Task: estimate the HSE06 ΔSCF on r2SCAN geometries result for an O atom (neighbours Ga at 1.87 Å (which has 4 O), Zn at 2.01 Å (4 O), Zn at 2.08 Å (4 O), In at 2.30 Å (6 O)) in amorphous InGaZnO4 (cooled at 270 K/ps) (defect-free, quenched sample 5) (remark: not checked against measurements; a learned potential made the glass).
Answer: ΔE$_B$(O 1s) with respect to the pristine-film O average 0.57 eV